Formula; Space group; System; Functional; Remark; Result
Ca2SrBa3Te6 (1 0 0); #12; outermost layer Te, subsurface BaCaTe; r2SCAN+rVV10; -; calculated electronic band gap of the surface 1.83 eV
C8H16FeN4Na2O4S2 (1 0 0); #14; outermost layer H0.5O0.5 (out of HON), subsurface 0.5 H (out of 2 H), half a layer of Na, 1.5 H (out of 2 H), H0.5O0.5N (out of HON) and H; r2SCAN+rVV10; -; "perpendicular relaxation of the outermost hydrogen atoms away from the slab's central plane 0.91 Å; perpendicular relaxation of the outermost oxygen atoms away from the slab's central plane -0.06 Å"
Ti6O; #163; Sn in dilute solid solution; r2SCAN; "it replaces Ti; with a chemical potential of -0.03 eV for the replaced atom"; solution energy relative to the elemental solute 0.16 eV
SnBiBS4 (1 0 0); #4; outermost layer half a layer of S, subsurface B; r2SCAN+rVV10; -; mean in-plane tensile surface stress -0.1 N/m
monoclinic zirconia; #14; Si-vacancy pair (Si_Zr–V_Zr); HSE06; "the host may rearrange around Si_Zr–v_Zr(0); the host may rearrange around v_Zr(0); v_Zr can rearrange into a lower defect"; pair binding energy (positive means attraction) for Si_Zr^0 + V_Zr^0 ⇌ (Si_Zr-V_Zr)^0 0.86 eV
thallium formate; #52; Tl monovacancy (V_Tl), in equilibrium with the host's decomposition products; r2SCAN with HSE06 band edges; -; formation energy with the Fermi level at midgap 0.69 eV
Hf3Y4O12 (0 1 -1); #2; outermost layer 2 O, subsurface O, from the bulk band edges; HSE06; -; E_vac − E_CBM 1.4 eV
CuPN2; I-42d; neutral P vacancy, P-rich; r2SCAN; -; formation energy E_f 5.5 eV